Simulation summary

With HSE06@PBE, we obtain for cesium selenide in Fdd2 a calculated minimum vertical band gap of 2.931 eV.